formula	symmetry	system	theory	remark	result	experiment
InScO2	C2/m	-	r²SCAN	-	ρ 5.220 g/cc; avg. NN distance rNN 2.091 Å; average nearest-neighbor distance around In (CN = 6) 2.210 Å	-
Sc3C	P63/mcm	-	r²SCAN	-	ρ 2.942 g/cc; avg. NN distance rNN 2.249 Å; cell parameter a 5.800 Å; cell length c 5.690 Å; average distance from the C site to its 6 nearest neighbors 2.249 Å	-
NaRhBr6	R-3	-	r²SCAN	-	ρ 4.553 g/cc; avg. NN distance rNN 2.531 Å; cell parameter a 6.709 Å; first-shell ⟨d⟩ at the Br site 2.469 Å	-
HfRuN	P4/nmm	-	r²SCAN	-	ρ 12.95 g/cc; avg. NN distance rNN 2.141 Å; cell parameter a 3.108 Å; cell length c 7.796 Å; first-shell ⟨d⟩ at the Ru site 2.105 Å	-
CoAl7	P2/m	-	r²SCAN	-	ρ 3.497 g/cc; avg. NN distance rNN 2.639 Å; cell parameter a 4.719 Å; b 2.825 Å; cell length c 8.962 Å; lattice angle β of the conventional cell 99.98 °	-
Zn2PbSnS4	P2/m	-	r²SCAN	-	ρ 5.889 g/cc; avg. NN distance rNN 2.663 Å; cell parameter a 6.653 Å; b 3.850 Å; cell length c 6.810 Å; lattice angle β of the conventional cell 109.0 °	-
AuCdAs	P3m1	-	r²SCAN	-	ρ 9.940 g/cc; avg. NN distance rNN 2.675 Å; cell parameter a 4.154 Å; cell length c 4.297 Å; average distance from the Cd site to its 6 nearest neighbors 2.927 Å	-
CdAl4As4Te	R3m	-	r²SCAN	-	ρ 4.324 g/cc; avg. NN distance rNN 2.499 Å; cell parameter a 4.090 Å; cell length c 51.49 Å; average distance from the As site to its 4 nearest neighbors 2.488 Å	-
MgYAu2Ga2	P-3m1	-	r²SCAN	-	ρ 9.277 g/cc; avg. NN distance rNN 2.723 Å; cell parameter a 4.420 Å; cell length c 6.842 Å; average distance from the Au site to its 7 nearest neighbors 2.792 Å	-
CsRbLi2SnSe4	P2	-	HSE06	-	ρ 3.886 g/cc; avg. NN distance rNN 2.813 Å; cell parameter a 6.364 Å; b 6.336 Å; cell length c 7.661 Å; lattice angle β of the conventional cell 112.7 °	-
Ga2SbTe4	I4/m	-	r²SCAN	-	ρ 5.567 g/cc; avg. NN distance rNN 2.712 Å; cell parameter a 8.211 Å; cell length c 6.827 Å; average distance from the Te site to its 2 nearest neighbors 2.651 Å	-
Li2CoSnO4	P2/m	-	HSE06	-	ρ 5.362 g/cc; avg. NN distance rNN 2.087 Å; cell parameter a 5.197 Å; b 3.056 Å; cell length c 5.301 Å; lattice angle β of the conventional cell 109.9 °	-
CuWS4	P2/c	-	PBEsol	-	ρ 6.214 g/cc; avg. NN distance rNN 2.324 Å; cell parameter a 5.019 Å; b 6.810 Å; cell length c 5.876 Å; lattice angle β of the conventional cell 91.82 °	-
AgSr2LaSe4	P2/m	-	r²SCAN	-	ρ 5.309 g/cc; avg. NN distance rNN 3.035 Å; cell parameter a 7.425 Å; b 4.384 Å; cell length c 7.535 Å; lattice angle β of the conventional cell 109.8 °	-
WPtNi	P4/nmm	-	r²SCAN	-	ρ 17.35 g/cc; avg. NN distance rNN 2.604 Å; cell parameter a 2.724 Å; cell length c 11.29 Å; average distance from the Ni site to its 12 nearest neighbors 2.604 Å	-
MgS2	Pa-3	-2% biaxial strain in the (001) plane	r²SCAN	-	ρ 2.666 g/cc; avg. NN distance rNN 2.233 Å; minimum first-shell coordination distance d_min of Mg 2.542 Å; maximum first-shell Mg–neighbour separation r_max 2.607 Å; strain perpendicular to the (001) plane 1.274 %	-
Mg2LaCuP3	P63/mmc	-	r²SCAN	-	ρ 3.674 g/cc; avg. NN distance rNN 2.556 Å; cell parameter a 4.054 Å; cell length c 21.85 Å; average distance from the Cu site to its 3 nearest neighbors 2.341 Å	-
Zr2Ta3Ir	R-3m	-	r²SCAN	-	ρ 13.12 g/cc; avg. NN distance rNN 2.850 Å; cell parameter a 5.556 Å; cell length c 13.03 Å; average distance from the Ta site to its 12 nearest neighbors 2.975 Å	-
MgNb2O6	P21/c	-	r²SCAN	-	ρ 4.724 g/cc; avg. NN distance rNN 1.902 Å; cell parameter a 5.229 Å; b 4.779 Å; cell length c 9.950 Å; lattice angle β of the conventional cell 120.1 °	MgNb2O6 (columbite, Pbcn): density = 5.04 g/cm³
CsSnSb	P3m1	-	r²SCAN	-	ρ 4.943 g/cc; avg. NN distance rNN 3.238 Å; cell parameter a 4.528 Å; cell length c 7.065 Å; average distance from the Cs site to its 6 nearest neighbors 3.868 Å	-
Rb2K2CdBi2	R-3m	-	r²SCAN	-	ρ 3.743 g/cc; avg. NN distance rNN 3.285 Å; cell parameter a 6.308 Å; cell length c 30.11 Å; first-shell ⟨d⟩ at the Bi site 2.743 Å	-
CrRe3Fe2Al2	Fmmm	-	PBEsol	-	ρ 12.57 g/cc; avg. NN distance rNN 2.537 Å; cell parameter a 5.956 Å; b 8.217 Å; cell length c 8.380 Å; average nearest-neighbor distance around Cr (CN = 14) 2.723 Å	-
lime (CaO)	-	uniaxial strain ε = -0.8% along [110]	r²SCAN	-	ρ 3.394 g/cc; avg. NN distance rNN 2.390 Å; minimum first-shell coordination distance d_min of Ca 2.390 Å; maximum first-shell Ca–neighbour separation r_max 2.401 Å; average lateral strain 0.176 %	unstrained CaO (rock salt, Fm-3m): density = 3.3453 g/cm³ (299 K, X-ray density)
Sr3GeO4	Amm2	-	HSE06	-	ρ 5.074 g/cc; avg. NN distance rNN 2.258 Å; cell parameter a 5.003 Å; b 7.339 Å; cell length c 7.121 Å; average distance from the Ge site to its 6 nearest neighbors 2.540 Å	-
ordered Hf0.5Zr0.5MoSi	Cm	-	r²SCAN	-	ρ 8.695 g/cc; avg. NN distance rNN 2.616 Å; cell parameter a 8.785 Å; b 5.109 Å; cell length c 6.163 Å; lattice angle β of the conventional cell 134.4 °	-
CuHg2AlTe4	I-42m	-	r²SCAN	-	ρ 6.669 g/cc; avg. NN distance rNN 2.666 Å; cell parameter a 6.267 Å; cell length c 12.71 Å; average distance from the Te site to its 4 nearest neighbors 2.730 Å	-
ordered Ti0.5Zr0.5TaSi	I4mm	-	r²SCAN	-	ρ 8.876 g/cc; avg. NN distance rNN 2.700 Å; cell parameter a 3.801 Å; cell length c 14.43 Å; average distance from the Ti site to its 5 nearest neighbors 2.744 Å	-
Ti5Cu3	P4/mmm	-	r²SCAN	-	ρ 5.970 g/cc; avg. NN distance rNN 2.685 Å; cell parameter a 2.898 Å; cell length c 14.24 Å; average distance from the Cu site to its 8 nearest neighbors 2.686 Å	-
Yb6NbO12	R-3	-	r²SCAN	-	ρ 8.988 g/cc; avg. NN distance rNN 2.094 Å; cell parameter a 9.604 Å	-
AlB3Sb2As2	Cm	-	r²SCAN	-	ρ 5.154 g/cc; avg. NN distance rNN 2.197 Å; cell parameter a 12.28 Å; b 3.676 Å; cell length c 6.558 Å; lattice angle β of the conventional cell 99.65 °	-
CaInMnF6	P312	-	PBEsol	doubtful	ρ 3.595 g/cc; avg. NN distance rNN 2.063 Å; cell length c 5.387 Å; average distance from the Mn site to its 6 nearest neighbors 1.954 Å	-
ScTiPtGa	P4mm	-	r²SCAN	-	ρ 8.929 g/cc; avg. NN distance rNN 2.786 Å; cell parameter a 2.933 Å; cell length c 7.732 Å; average distance from the Pt site to its 12 nearest neighbors 2.848 Å	-